Mn2GeI6, sheet; PBEsol; electron affinity χ: 4.02 eV
MnTeMoO6, O-site N (3-fold site) in a sheet, 1 in every 24 substituted; optPBE-vdW (remark: not the ground state; doubtful); electron affinity χ: 5.61 eV
ZrSe2Cl2 (C2/m), two-dimensional structure, 2L; r²SCAN+D3(BJ); electron affinity χ: 4.50 eV
Ge6SnSe8, neutral Ge vacancy in a sheet, 30-atom cell; HSE06; electron affinity χ: 4.65 eV